{"formula": "amorphous oxide with a metal composition of In:Ga:Zn = 4:1:1", "case": "O atom (of those within 4 Å) whose 1s level changes most at interstitial H (charge -1)", "xc": "DFT-r2SCAN", "remark": "such values missed their lab check; a learned potential made the glass; some sites aren't minima in HSE06; some sites include a lasting rearrangement of the glass; most sites probably have a lower form", "mean absolute nuclear quadrupole coupling constant C_Q of oxygen-17 across 28 sites [MHz]": 3.72, "smallest absolute ¹⁷O quadrupole coupling constant C_Q among 28 sites [MHz]": 1.50, "highest absolute value of C_Q(¹⁷O) across 28 sites [MHz]": 6.47, "¹⁷O C_Q magnitude std. dev. (1σ, 28 sites) [MHz]": 1.57, "average magnitude of C_Q = e²qQ/h for ¹⁷O over the 3 sites with a bonding environment of 2 In and 1 Ga [MHz]": 4.93, "size of the quadrupole coupling C_Q of ¹⁷O, mean over the 3 sites where it's bonded to 2 In, 1 Ga and 1 Zn [MHz]": 2.67}